1. Hg2Si2Sb3P (C2): r2SCAN+rVV10 formation energy 0.09 eV/atom
2. Zr3Pt4 (R-3), (14-50) face: r2SCAN work function 4.07 eV
3. Ti2SnO6 (Pnnm): r2SCAN density 5.22 g/cm³, energy above competing phases 27 meV/atom, cohesive energy 6.11 eV/atom
4. NaTaO3 (R3c): r2SCAN density 7.07 g/cm³, energy above competing phases -53 meV/atom, cohesive energy 6.41 eV/atom [measured: NaTaO3 (Pnma): density 7.127 g/cm³ (single crystal)]
5. In24IrSi23O72 (C2): r2SCAN (remark: the magnetic order is undecided) largest atomic moment 0.45 μB, magnetisation 0.01 T
6. Fe2CoGa (F-43m), neutral Fe vacancy: r2SCAN change of the net moment by a vacancy -1.37 μB
7. Zr6CoGa2 (P-62m), compare: mixture: RPBE against the same mixture relaxed again energy in RPBE above the mixture of its competing phases -30 meV per atom
8. Ag2CdGeSe4 (I-4): r2SCAN formation energy -0.38 eV/atom